Calculated properties

[DFT (r2SCAN)] SrAuCuSi2 in #119, +1.6% uniaxial strain along [001]: average volume per atom = 18.7 Å^3/atom
[DFT (r2SCAN)] AlB2-type TiB2 in #191: a-axis length = 3.025 Å, unit cell dimension c = 3.222 Å, ρ = 4.519 g/cm³, ⟨dNN⟩ = 1.956 Å, shortest center-to-vertex distance in the Ti coordination polyhedron = 2.376 Å, maximum distance from Ti to its first-shell neighbors = 2.376 Å; vs experimental value: a = 3.026, c = 3.213 Å (AlB2 type (C32), X-ray diffraction), density 4.52 g/cm³ (AlB2 type, X-ray density)
[DFT (PBEsol)] MgV4GaC2 in #187: average volume per atom = 12.3 Å^3/atom
[DFT (PBEsol)] TiNbGaAl in #47: min. optical phonon freq. at Γ (imag. as negative) = 169.1 cm⁻¹